Formula, Case, Functional, Remark, Result
elementary step cyclo[CH2CH2CH2CH2CH]* → cyclo[CH2CH2CH2CHCH]* + H* on the Mo(110) surface, -, harmonic transition-state theory on r²SCAN+rVV10//rev-vdW-DF2, the same calculation in rev-vdW-DF2 missed its lab check on barriers, "log10(kf/s⁻¹) at 200 °C 11.6; log10(kf/s⁻¹) at 300 °C 11.9; log10(kf/s⁻¹) at 400 °C 12.1; 300 °C reverse rate constant per site at unit coverages, log10(k/s⁻¹) 4.9"
clean TiN(100) vs. a-SiO2 with 4.1 OH/nm², "initial uptake of (2,4-dimethylpentadienyl)(ethylcyclopentadienyl)ruthenium after the inhibitor ethanol (100 Pa; a layer with a one-molecule gap in each cell wherever it stays), gas-phase precursor at a pressure of 10 Pa", transition-state theory on optB88-vdW//r²SCAN+rVV10 (no better than guessing on published processes), "r2SCAN+rVV10 missed its lab check on sticking probabilities; first steps on ideal surfaces, not a film's selectivity; one patch of a glass that a learned potential made; the limits are for a further step that takes 1 s or no time; the slab has a lower form; this approach missed its lab check on selectivity; uptake on SiO2 is rough; uptake on TiN(100) is rough", lower-bound estimate of the decadic logarithm of the uptake-rate ratio of TiN(100) to SiO2 at 150 °C -46.5; upper limit of the common logarithm of the ratio of the uptake rate on the (100) surface of TiN to that on SiO2 at 150 °C -42.3
gaseous SiHMeCl, name: chlorohydrido(methyl)silicon, binary-encounter-Bethe (BEB) theory on Hartree-Fock orbitals with an ωB97M-V threshold, not checked against measurements, total EI cross section (10 eV) 0.283 Å²; total EI cross section (12 eV) 0.572 Å²; total EI cross section (15 eV) 1.56 Å²; total EI cross section (20 eV) 3.89 Å²; total EI cross section (30 eV) 7.06 Å²; total EI cross section (50 eV) 9.41 Å²
alpha-quartz silica, "oxygen-site carbon, charge +1, spin 1/2, about C1 symmetry, nucleus: O with 1 C at 1.38 Å and 1 Si at 1.67 Å, 1.38 Å from the atom with the most spin", DD-PBE0 on HSE06 geometries, this charge is never the stable one, ¹⁷O isotropic hyperfine coupling constant -22.4 MHz; ¹⁷O axial hyperfine parameter b with A∥ = a + 2b -24.8 MHz; ¹⁷O nuclear quadrupole coupling e²Qq/h -10.4 MHz; atomic spin population (Voronoi partitioning) 0.130 electrons
(001)Si/HfO2 structure, O atom (bonded to 1 Si at 1.61 Å and 1 Hf at 1.98 Å with an angle of 171°; 1.0 Å into the amorphous HfO2 from the interface) in a stack, PBEsol ΔSCF on HSE06 geometries, atoms' shifts narrowly missed their lab check; one small model of the interface, O 1s BE shift (reference: mean peak position inside the amorphous HfO2 film) -0.05 eV; initial-state (IS) term of the O 1s core-level shift (CLS) with the mean line inside the amorphous HfO2 taken as zero -0.07 eV; final-state term of ΔEB(O 1s) relative to the mean line inside the a-HfO2 0.02 eV
gaseous Mo(NtBu)F2⁻, "doublet, anion of: (tert-butylimido)difluoromolybdenum", B2GP-PLYP-D3(BJ)//ωB97X-D3(BJ), -, ΔE_elec (quartet − doublet) 0.46 eV
"hcp Ru bicrystal boundary of symmetric tilt type, GB plane (11-26), tilt axis [1-100]", -, r²SCAN + Landauer transport, this method missed its lab check; may not be converged, RA product 0.575 fΩ m²; average probability of electron reflection 50.3 %; specific Landauer conductance (per unit area) 0.8749 ×10¹⁵ S/m²
AlCl* on Rh(211), -, r²SCAN+rVV10//rev-vdW-DF2, the same calculation in rev-vdW-DF2 missed its lab check; the slab's lower magnetic state isn't used, "adsorption energy E_ads (negative = bound) -4.69 eV; formation energy relative to Al(s), HCl(g) and H2(g) -3.93 eV"